formula	space group	system	functional	remark	result
LuFe2	Fd-3m	Ta-on-Lu substitution (Ta_{Lu}), 25% Ta	LAK	doubtful: the cell isn't fully relaxed	D(E) averaged from about 0.4 eV below to about 0.4 eV above EF 0.509 states/eV per atom; spin polarization near the Fermi level -22.97 %; net magnetic moment of the simulation cell (spin only) 14.24 μ_B; largest atomic spin magnetic moment 2.680 μ_B
HfSi2	C2/c	Bi-on-Si substitution (Bi_{Si}) (next to 4 Hf and 4 Si), 1 in 20	r2SCAN	-	D(E) averaged from about 0.4 eV below to about 0.4 eV above EF 0.279 states/eV per atom
Al3FeCo2Ni2	I4mm	neutral Co-on-Al antisite (Co_{Al}) (site 1 of 3), 32-atom cell	PBE	-	D(E) averaged from about 0.4 eV below to about 0.4 eV above EF 0.644 states/eV per atom; spin polarization near the Fermi level -28.94 %; net magnetic moment of the simulation cell (spin only) 22.29 μ_B; largest atomic spin magnetic moment 2.747 μ_B
AlTaCSi	R3m	neutral vacant Ta site (Va_{Ta}), 28-atom cell	r2SCAN	-	D(E) averaged from about 0.4 eV below to about 0.4 eV above EF 0.270 states/eV per atom
CuIn5Se8	F-43m	neutral Cu-on-In antisite (Cu_{In}) (4-fold site), 28-atom cell	PBEsol	-	D(E) averaged from about 0.4 eV below to about 0.4 eV above EF 0.465 states/eV per atom
Ru2CoNiAl4	R-3m	neutral Co vacancy, 32-atom cell	PBEsol	doubtful	D(E) averaged from about 0.4 eV below to about 0.4 eV above EF 0.282 states/eV per atom
MgGdGa	P-62m	-	PBEsol	-	D(E) averaged from about 0.4 eV below to about 0.4 eV above EF 0.636 states/eV per atom; spin polarization near the Fermi level -36.38 %; largest atomic spin magnetic moment 6.971 μ_B
Hf2Zr3MoN6	Pm	-	PBEsol	-	D(E) averaged from about 0.4 eV below to about 0.4 eV above EF 0.375 states/eV per atom
Ba2CuO3	Immm	neutral vacant O site (Va_{O}) (next to 2 Cu), 30-atom cell	PBEsol	-	D(E) averaged from about 0.4 eV below to about 0.4 eV above EF 0.139 states/eV per atom
Ti4InAlC2	P-6m2	neutral Al-on-Ti antisite (Al_{Ti}) (site 1 of 2), 32-atom cell	PBE	-	D(E) averaged from about 0.4 eV below to about 0.4 eV above EF 0.396 states/eV per atom
SrHg	Pm-3m	Ga-on-Hg substitution (Ga_{Hg}), 1 in 16	r2SCAN	-	D(E) averaged from about 0.4 eV below to about 0.4 eV above EF 0.643 states/eV per atom
fcc Sc	-	-	PBE	-	D(E) averaged from about 0.4 eV below to about 0.4 eV above EF 1.907 states/eV per atom